DFT results

Task: estimate the AM05 result for tellurium substituting for selenium (5-fold site) in SrLuCuSe₃ (space group No. 63) (1 in 18) (remark: doubtful: it includes the strain energy of another functional's geometry).
Answer: substitution energy 0.91 eV

Task: estimate the DFT-LDA result for Li₂O (100) (space group No. 136) (10.7 Å film).
Answer: electron affinity 1.29 eV

Task: estimate the DFT (PBEsol) result for CrMnCoSi (110) (space group No. 216) (5.9 Å film) (remark: doubtful).
Answer: net moment 0.30 μB/atom

Q: What does DFT (PBEsol) give for InGa₄P₅ (space group No. 119)?
A: The elastic constant C13 is 58.86 GPa, the elastic constant C33 is 126.4 GPa, the elastic constant C44 is 60.47 GPa, the Poisson's ratio (Hill average) is 0.254, the Vickers hardness (empirical estimate) is 7.189 GPa and the longitudinal speed of sound in a polycrystal is 5.774 km/s.

Q: What does DFT (PBEsol) give for MgYPt₂ (110) (space group No. 225) (7.0 Å film) (remark: doubtful)?
A: The density of states within about 0.2 eV of the Fermi level is 0.296 states/eV per atom.

Q: What does r2SCAN meta-GGA give for TiTaMoRh (110) (space group No. 216) (6.6 Å film)?
A: The density of states within about 0.2 eV of the Fermi level is 0.818 states/eV per atom.

Q: What does DFT (PBEsol) give for tin substituting for lead in a sheet of PbI₂ (1 in 12)?
A: The electron affinity is 3.87 eV.

Task: estimate the HSE06 hybrid DFT result for a (110) surface slab of SrMnZrN₃ (about 9 Å thick (on the ordered crystal's own axes), with Ca for the outermost Sr).
Answer: calculated band gap 0.96 eV

Task: estimate the HISS result for Sc substituting for V in D022 VAl3 (space group I4/mmm) (1 in 9).
Answer: density of states within about 0.4 eV of the Fermi level 0.189 states/eV per atom

Q: What does r²SCAN-L give for a sheet of Ga4Se3S (space group Pmc21) (2 layers) (remark: doubtful)?
A: The electron affinity is 3.82 eV.

Task: estimate the r2SCAN meta-GGA result for Pb₄S₃Se (space group No. 59).
Answer: lattice constant a 4.259 Å, lattice constant b 6.029 Å, lattice constant c 17.05 Å, density 7.616 g/cm³, mean distance to the nearest neighbour 2.992 Å and shortest distance between two atoms 2.984 Å

Q: What does DFT-LDA give for CsRbScAgF₆ (space group No. 146)?
A: The energy of formation is -3.11 eV/atom.